| compound | space group | case | functional | result |
|---|---|---|---|---|
| Sr₃ScCrO₆ | R-3c | face: (0 1 2) | r²SCAN | area-averaged γ of the equilibrium crystal shape (ECS) 1.247 J/m²; area fraction of the dominant facet family in the Wulff shape 47 %; flatness of the equilibrium crystal shape 1; elongation of the equilibrium morphology 1.36; equilibrium morphology sphericity 0.93; formation energy of a 5 nm nanoparticle -3.014 eV/atom |
| HfPdCu | P4/nmm | - | r²SCAN | area-averaged γ of the equilibrium crystal shape (ECS) 1.88 J/m²; area fraction of the dominant facet family in the Wulff shape 38 %; flatness of the equilibrium crystal shape 1; elongation of the equilibrium morphology 1.07; equilibrium morphology sphericity 0.92; formation energy of a 5 nm nanoparticle -0.276 eV/atom |
| NbGe | Cmcm | - | r²SCAN | area-averaged γ of the equilibrium crystal shape (ECS) 0.82 J/m²; area fraction of the dominant facet family in the Wulff shape 76.6 %; flatness of the equilibrium crystal shape 1.05; elongation of the equilibrium morphology 1.28; equilibrium morphology sphericity 0.87; formation energy of a 5 nm nanoparticle -0.155 eV/atom |
| Ga₄GeSb₂Te | I-4 | - | r2SCAN+rVV10 | area-averaged γ of the equilibrium crystal shape (ECS) 0.74 J/m²; flatness of the equilibrium crystal shape 1; elongation of the equilibrium morphology 1.01; equilibrium morphology sphericity 0.94; formation energy of a 5 nm nanoparticle -0.050 eV/atom |
| Ir₃Zn | R-3m | - | r²SCAN | area-averaged γ of the equilibrium crystal shape (ECS) 2.10 J/m²; flatness of the equilibrium crystal shape 1.11; elongation of the equilibrium morphology 1; equilibrium morphology sphericity 0.89; formation energy of a 5 nm nanoparticle 0.180 eV/atom |
| La₄Au₂O | Fd-3m | - | r2SCAN+rVV10 | area-averaged γ of the equilibrium crystal shape (ECS) 1.06 J/m²; flatness of the equilibrium crystal shape 1; elongation of the equilibrium morphology 1; equilibrium morphology sphericity 0.99; formation energy of a 5 nm nanoparticle -1.163 eV/atom |
| ordered Hf₁.₅Zr₀.₅C | R-3m | - | r2SCAN+rVV10 | area-averaged γ of the equilibrium crystal shape (ECS) 2.38 J/m²; area fraction of the dominant facet family in the Wulff shape 66.4 %; flatness of the equilibrium crystal shape 1.01; elongation of the equilibrium morphology 1; equilibrium morphology sphericity 0.91; formation energy of a 5 nm nanoparticle -0.449 eV/atom |
| InSbO4 | P2/c | - | r²SCAN | area-averaged γ of the equilibrium crystal shape (ECS) 1.354 J/m²; area fraction of the dominant facet family in the Wulff shape 36 %; flatness of the equilibrium crystal shape 1.03; elongation of the equilibrium morphology 1.49; equilibrium morphology sphericity 0.92; formation energy of a 5 nm nanoparticle -1.580 eV/atom |